DFT results

DD-RSH-CAM gives a Br atom occupying an O lattice site in hafnium oxide (HfO<sub>2</sub>) (space group #137) (remark: this charge state isn't settled) a distance between Br and its nearest neighbor O in the +3 charge state of 1.80 Å, a bromine displacement from the lattice site in the +3 charge state of 0.33 Å, a distance between Br and its nearest neighbor Hf in the +1 charge state of 2.52 Å, a bromine displacement from the lattice site in the +1 charge state of 0.43 Å, a distance between Br and its nearest neighbor Hf in the -1 charge state of 2.54 Å and a bromine displacement from the lattice site in the -1 charge state of 0.41 Å.